Calculated properties

crystal, symmetry, method, remark, result
Ir8Ge7B, Pm, r2SCAN meta-GGA, the magnetic order is undecided, maximum local magnetic moment 0.17 μ_B; volume magnetization μ0M 0.00 T; abs((N_↑ − N_↓)/(N_↑ + N_↓)) at EF 0.00 %; FM stabilisation energy against the most favourable competing order -2 meV per magnetic atom
Mn2As2O7, P21/c, r2SCAN meta-GGA, -, maximum local magnetic moment 4.15 μ_B; volume magnetization μ0M 0.00 T; FM stabilisation energy against the most favourable competing order -36 meV per magnetic atom
Mn4Co4Ni4GeSi3, Cmmm, r2SCAN meta-GGA, -, maximum local magnetic moment 3.48 μ_B; volume magnetization μ0M 1.36 T; abs((N_↑ − N_↓)/(N_↑ + N_↓)) at EF 33 %; FM stabilisation energy against the most favourable competing order 85 meV per magnetic atom